First-principles data

Compound; Space group; Case; Method; Remark; Result; measured
InGaSb2; P3m1; -1% uniaxial strain along [11-20]; DFT-PBEsol; -; average Poisson strain 0.255 %; -
4H-Ge; -; -3% biaxial strain in the (10-10) plane; GFN1-xTB (tight binding); without LO-TO splitting; highest phonon wavenumber at q = 0 (without LO–TO splitting) 252 cm-1; unstrained Ge (diamond, Fd-3m): highest zone-centre phonon = 300.7 cm⁻¹ (single crystal, 298 K, Raman scattering)
Eu₂Pd₇P₄; Pmn2₁; -; PBE+U; -; "a 4.062 Å; b lattice parameter 9.930 Å; c lattice constant 11.20 Å"; -
ordered Cd₀.₇₅Zn₀.₂₅S; P4̄3m; +1% biaxial strain in the (001) plane; Stillinger-Weber (force field); -; "strain energy per atom 1.749 meV/atom; mean biaxial stress (tension positive) 1.165 GPa"; -